First-principles data

| Formula | Case | Method | Result |
|---|---|---|---|
| water-solvated [VOF3(HF)(H2O)] complex | six-coordinate, distorted octahedral, singlet spin state | B3LYP-D4/C-PCM with no outer waters | shortest V–F bond length 1.766 Å; longest bonded V–F distance 1.781 Å; bond length from V to HF 2.688 Å; V–O bond length for the oxo ligand 1.557 Å; V–OH₂ distance 2.092 Å |
| aqueous [VOF3(OH)(H2O)]⁻ | distorted octahedral, singlet | B3LYP-D4/C-PCM with no outer waters | shortest V–F bond length 1.843 Å; longest bonded V–F distance 1.852 Å; V–O bond length for the oxo ligand 1.578 Å; r(V-OH) 1.822 Å; V–OH₂ distance 2.544 Å |
| aqueous [VF5(H2O)] | octahedral, singlet | B3LYP-D4/C-PCM with no outer waters | shortest V–F bond length 1.723 Å; longest bonded V–F distance 1.763 Å; V–OH₂ distance 2.111 Å |